First-principles data

| Formula | Symmetry | Theory | Remark | Result |
|---|---|---|---|---|
| CdMg2S3 | Fdd2 | r2SCAN | - | Fröhlich-model mass m* of valence-band holes 1.6 mₑ; electron Fröhlich mass 0.26 mₑ |
| ZnAg2SiTe4 | I-4 | r2SCAN + spin-orbit coupling | The undoped crystal's own electrons and holes change the coefficient by 10 μV/K or more up to 10¹⁸ per cm³ at 900 K, and the second set's often at heavier doping and lower temperature too. Those values hang on the gap, and on giving electrons and holes the same relaxation time. r2SCAN usually makes a gap too narrow. HSE06 gives these bands a gap of 1.38 eV | σ/τ (undoped, 600 K) 0.00027 ×10¹⁸ per Ω m s; σ/τ (undoped, 900 K) 0.012 ×10¹⁸ per Ω m s |